{"formula": "NaLiRuF6", "sg": "C2/c", "xc": "r2SCAN meta-GGA", "valence band edge splitting ΔEv between spin channels [eV]": 0.71, "spin splitting between the conduction band edges [eV]": 1.83}
{"formula": "MnTa2F12", "sg": "P-1", "xc": "r2SCAN+U+rVV10", "valence band edge splitting ΔEv between spin channels [eV]": 2.81, "spin splitting between the conduction band edges [eV]": 0.04}
{"formula": "LiMg14MnO16", "sg": "Pmmm", "xc": "r2SCAN+U", "valence band edge splitting ΔEv between spin channels [eV]": 1.48, "spin splitting between the conduction band edges [eV]": 1.92}
{"formula": "Br8Tl3W", "sg": "Cmc21", "xc": "r2SCAN+U+rVV10", "valence band edge splitting ΔEv between spin channels [eV]": 0.13, "spin splitting between the conduction band edges [eV]": 1.62}
{"formula": "ClF6Rb2W", "sg": "P1", "xc": "r2SCAN+U", "valence band edge splitting ΔEv between spin channels [eV]": 0.26, "spin splitting between the conduction band edges [eV]": 0.47}
{"formula": "C22H18CoN2O10", "sg": "P-1", "xc": "r2SCAN+rVV10", "valence band edge splitting ΔEv between spin channels [eV]": 0.37, "spin splitting between the conduction band edges [eV]": 0.01}
{"formula": "BaF8FeSn2", "sg": "P-1", "xc": "r2SCAN+U", "valence band edge splitting ΔEv between spin channels [eV]": 0.61, "spin splitting between the conduction band edges [eV]": 0.05}
{"formula": "F7K3Pa", "sg": "Cm", "xc": "r2SCAN meta-GGA", "valence band edge splitting ΔEv between spin channels [eV]": 5.41, "spin splitting between the conduction band edges [eV]": 0.12}
{"formula": "CrV2O7", "sg": "Pa-3", "xc": "r2SCAN+U", "valence band edge splitting ΔEv between spin channels [eV]": 0.62, "spin splitting between the conduction band edges [eV]": 1.27}
{"formula": "Rb2CrF6", "sg": "Fm-3m", "xc": "r2SCAN+U", "valence band edge splitting ΔEv between spin channels [eV]": 1.60, "spin splitting between the conduction band edges [eV]": 1.47}
{"formula": "Cu4Mg2O21V6", "sg": "P1", "xc": "r2SCAN+U", "valence band edge splitting ΔEv between spin channels [eV]": 0.12, "spin splitting between the conduction band edges [eV]": 0.12}
{"formula": "Br8Fe2Fr3", "sg": "Cm", "xc": "r2SCAN+U+rVV10", "valence band edge splitting ΔEv between spin channels [eV]": 0.60, "spin splitting between the conduction band edges [eV]": 2.90}
{"formula": "Br4Mo", "sg": "Cmc21", "xc": "r2SCAN+U+rVV10", "valence band edge splitting ΔEv between spin channels [eV]": 0.41, "spin splitting between the conduction band edges [eV]": 1.99}
{"formula": "KS8V5", "sg": "Cm", "xc": "r2SCAN meta-GGA", "valence band edge splitting ΔEv between spin channels [eV]": 0.10, "spin splitting between the conduction band edges [eV]": 0.23}
{"formula": "K3LiS8U3", "sg": "R-3m", "xc": "r2SCAN+rVV10", "valence band edge splitting ΔEv between spin channels [eV]": 1.39, "spin splitting between the conduction band edges [eV]": 0.89}
{"formula": "NpBr4", "sg": "C2/m", "xc": "r2SCAN+rVV10", "valence band edge splitting ΔEv between spin channels [eV]": 0.31, "spin splitting between the conduction band edges [eV]": 1.04}